Computed values

At the r2SCAN level, bismuth iron oxide (Bi3FeO6) [Cmc2_1, No. 36] shows a ρ_calc of 8.43 g/cm³, a decomposition energy ΔE_d (compound minus competing phases) of 65 meV atom⁻¹ and a cohesion energy of 4.18 eV per atom. According to r2SCAN, erbium nickel silicide (Er3NiSi3) [C2/m, No. 12] has a ρ_calc of 8.06 g/cm³, a decomposition energy ΔE_d (compound minus competing phases) of 6 meV atom⁻¹ and an electronic DOS g(E_F) of 0.54 per eV per atom. According to r2SCAN, Y6SbP4 [Cmcm, No. 63] has a ρ_calc of 4.72 g/cm³, a decomposition energy ΔE_d (compound minus competing phases) of -3 meV atom⁻¹, a cohesion energy of 5.37 eV per atom and an electronic DOS g(E_F) of 0.38 per eV per atom. According to r2SCAN+rVV10, NaPtAlO4 [Imma] has a ρ_calc of 6.65 g/cm³, a decomposition energy ΔE_d (compound minus competing phases) of 5 meV atom⁻¹ and a cohesion energy of 5.13 eV per atom. At the r2SCAN level, BaZn intermetallic [Pm-3m, No. 221] shows a ρ_calc of 4.96 g/cm³, a decomposition energy ΔE_d (compound minus competing phases) of 31 meV atom⁻¹, a cohesion energy of 1.91 eV per atom and an electronic DOS g(E_F) of 0.72 per eV per atom. At the r2SCAN+U level, elpasolite Rb2NaCrF6 shows a ρ_calc of 4.04 g/cm³ and a decomposition energy ΔE_d (compound minus competing phases) of -57 meV atom⁻¹. According to r2SCAN, copper gallium aluminum sulfide (Cu2GaAlS4) [I-4, No. 82] has a ρ_calc of 3.96 g/cm³, a decomposition energy ΔE_d (compound minus competing phases) of 1 meV atom⁻¹ and a cohesion energy of 4.09 eV per atom. At the revTPSS level, TiAsTe [Immm, No. 71] shows a ρ_calc of 7.02 g/cm³ and an electronic DOS g(E_F) of 0.12 per eV per atom. At the r2SCAN level, TaAu intermetallic [P4/mmm, No. 123] shows a ρ_calc of 18.12 g/cm³, a decomposition energy ΔE_d (compound minus competing phases) of 103 meV atom⁻¹, a cohesion energy of 5.73 eV per atom and an electronic DOS g(E_F) of 0.59 per eV per atom. At the r2SCAN level, aluminum titanium vanadium nitride (AlTi2V2N3) [P6_3/mmc, No. 194] shows a ρ_calc of 5.14 g/cm³, a decomposition energy ΔE_d (compound minus competing phases) of 11 meV atom⁻¹, a cohesion energy of 6.01 eV per atom and an electronic DOS g(E_F) of 0.25 per eV per atom. At the r2SCAN+rVV10 level, vanadium tungsten silicide (V3W3Si2) [R32, No. 155] shows a ρ_calc of 11.57 g/cm³, a decomposition energy ΔE_d (compound minus competing phases) of -9 meV atom⁻¹, a cohesion energy of 6.61 eV per atom and an electronic DOS g(E_F) of 0.37 per eV per atom. According to r2SCAN, NdIr3Ga2 intermetallic [P6/mmm, No. 191] has a ρ_calc of 13.69 g/cm³, a decomposition energy ΔE_d (compound minus competing phases) of -27 meV atom⁻¹ and an electronic DOS g(E_F) of 0.53 per eV per atom. At the r2SCAN level, Ca2WMoO8 [I-4] shows a ρ_calc of 5.20 g/cm³, a decomposition energy ΔE_d (compound minus competing phases) of 0 meV atom⁻¹ and a cohesion energy of 6.19 eV per atom. At the r2SCAN level, MnFe2Ga3 [C2/m] shows a ρ_calc of 7.85 g/cm³, a decomposition energy ΔE_d (compound minus competing phases) of 13 meV atom⁻¹, a cohesion energy of 3.66 eV per atom and an electronic DOS g(E_F) of 0.43 per eV per atom. At the r2SCAN level, BaSr2Sb2O8 [R-3m, No. 166] shows a ρ_calc of 5.39 g/cm³, a decomposition energy ΔE_d (compound minus competing phases) of 137 meV atom⁻¹ and a cohesion energy of 4.89 eV per atom. At the rev-vdW-DF2 level, hafnium antimonide (HfSb) [Cmcm, No. 63] shows a ρ_calc of 10.96 g/cm³, a decomposition energy ΔE_d (compound minus competing phases) of -95 meV atom⁻¹ and an electronic DOS g(E_F) of 0.59 per eV per atom. According to r2SCAN+U, lanthanum magnesium molybdenum oxide (La4MgMo2O12) [P-1, No. 2] has a ρ_calc of 6.17 g/cm³ and a decomposition energy ΔE_d (compound minus competing phases) of 47 meV atom⁻¹. At the r2SCAN level, GaSiO3 [I4_1/a, No. 88] shows a ρ_calc of 3.07 g/cm³, a decomposition energy ΔE_d (compound minus competing phases) of 133 meV atom⁻¹ and a cohesion energy of 5.59 eV per atom. At the r2SCAN level, AgAu3In intermetallic [P2_1/m, No. 11] shows a ρ_calc of 14.80 g/cm³, a decomposition energy ΔE_d (compound minus competing phases) of 40 meV atom⁻¹, a cohesion energy of 3.22 eV per atom and an electronic DOS g(E_F) of 0.28 per eV per atom. According to r2SCAN+U, nickel tin oxide (Ni2SnO4) [Fd-3m, No. 227] has a ρ_calc of 6.38 g/cm³ and a decomposition energy ΔE_d (compound minus competing phases) of 65 meV atom⁻¹. According to r2SCAN+rVV10, CaSn4Te5 [I4/mmm] has a ρ_calc of 6.00 g/cm³, a decomposition energy ΔE_d (compound minus competing phases) of 10 meV atom⁻¹ and a cohesion energy of 3.46 eV per atom. At the SCAN level, periclase (MgO) shows a ρ_calc of 3.65 g/cm³. Experiment gives it a density of 3.58 g/cm³ (magnesia). According to r2SCAN, lutetium oxide (Lu2O3) [Ia-3, No. 206] has a ρ_calc of 9.51 g/cm³, a decomposition energy ΔE_d (compound minus competing phases) of -601 meV atom⁻¹ and a cohesion energy of 7.30 eV per atom. As measured, Lu2O3 (Ia-3) has a density of 9.42 g/cm³ (cubic, 293 K). According to r2SCAN, manganese germanide (Mn5Ge) [Cmmm, No. 65] has a ρ_calc of 6.90 g/cm³, a decomposition energy ΔE_d (compound minus competing phases) of 23 meV atom⁻¹, a cohesion energy of 3.42 eV per atom and an electronic DOS g(E_F) of 0.66 per eV per atom.